With DFT (PBE), we obtain for the (0001) ScW6Zr2 surface [P-3m1] (another cut) a work function of 2.99 eV.
Calculations on GeO3Sn [R-3] with vdW-DF-cx yield a density of 5.38 g/cm³ and an energy above competing phases of -11 meV/atom.